DFT results

Task: estimate the r2SCAN with a full core hole result for an O atom (neighbours Zn at 1.91 Å (which has 3 O), Ga at 1.93 Å (4 O), Zn at 2.12 Å (4 O), In at 2.26 Å (5 O); 2.48 Å from the defect) at an O vacancy (charge +2; the missing O was bonded to 2 In and 1 Zn; nearest metals In at 2.2 Å, In at 2.4 Å, Zn at 2.6 Å, Zn at 3.7 Å and Zn at 3.7 Å) in amorphous InGaZnO4 of low density (5.53 g/cm³) (remark: such values missed their lab check; a learned potential made the glass).
Answer: O K-edge XAS onset shift vs. the same atom in the defect-free structure -0.28 eV and O K-edge XAS centroid shift vs. the same atom in the defect-free structure -0.31 eV

Task: estimate the r2SCAN with half a core hole result for an O atom (neighbours Zn at 1.98 Å (which has 4 O), In at 2.05 Å (4 O), In at 2.22 Å (6 O); 2.28 Å from the defect) at an O vacancy (charge +2; the missing O was bonded to 3 In and 1 Zn; nearest metals Zn at 2.1 Å, In at 2.2 Å, In at 2.4 Å, In at 2.6 Å and In at 3.5 Å) in a-InGaZnO (In:Ga:Zn = 2:1:3) (remark: such values missed their lab check; a learned potential made the glass; includes a lasting rearrangement of the glass).
Answer: O K-edge XAS onset shift vs. the same atom in the defect-free structure -0.11 eV and O K-edge XAS centroid shift vs. the same atom in the defect-free structure -0.30 eV